First-principles data

| crystal | space group | system | functional | remark | result |
|---|---|---|---|---|---|
| AgSn4Sb5 | I4/mmm | (001) surface, 15.0 Å film | DFT-PBEsol | - | surface energy σ 0.3 J m⁻² |
| elemental tin | - | (110) surface slab, about 8 Å thick, with Ge for the outermost Sn | DFT-PBEsol | - | vacuum work function 4.1 eV |
| neodymium dioxide | C2/m | (010) surface, 4.0 Å film | HISS | - | EA 0.9 eV |
| In₃Se₂ | R3̄m | - | PBEsol+D3(BJ) | - | mean density of states in a window of roughly ±0.4 eV centred on EF 0.274 states/eV per atom |
| CaLa4Zn5 | P4/mmm | (110) surface, 5.2 Å film | DFT-PBEsol | - | mean density of states in a window of roughly ±0.2 eV centred on EF 1.365 states/eV per atom |
| ordered BaAgAs₀.₅Sb₀.₅ | P6̄m2 | (112̄0) surface, 9.4 Å film | r2SCAN+D3(BJ)-ATM | - | calculated bandgap energy 0.8 eV |
| Au3In4Sn2 | P-3m1 | neutral Sn vacancy, 36-atom cell, from the pure elements | SOGGA | doubtful: it includes the strain energy of another functional's geometry | energy of formation 1.2 eV |
| ordered Ge₀.₂₅Si₀.₇₅ | Pmmn | V_Si (q = 0) (next to 2 Ge and 2 Si), 32-atom cell, Si-rich | DFT-r2SCAN | - | energy of formation 3.6 eV |